Compound & Symmetry & Functional & Cell volume per atom [Å³ per atom] \\
\hline
Cu1 Li2 O2 Tl1 & No. 107 & MACE-MPA-0 (machine-learned potential) & 13 \\
Fe2 Mn1 Ni9 & No. 65 & PET-OMat-S (machine-learned potential) & 11 \\
N3 Nb2 Ti1 & No. 139 & rSCAN & 10 \\
Ag1 Al1 O8 W2 & No. 13 & optB88-vdW & 12 \\